Calculated properties

Calculations on the fluorinated rutile GeO₂(110) surface (5.6 terminal and 5.6 bridging F per nm²) after adsorption of 3.7 HF per nm² (1.07 nm^2 surface supercell) with r2SCAN+rVV10 (remark: a rebuilt layer, which a real surface needn't reach; sensitive to the slab's thickness) yield a mean Bader charge (added F bonded to 1 Ge) of -0.68 e and a mean F-Ge bond length (added F bonded to 1 Ge) of 1.689 Å.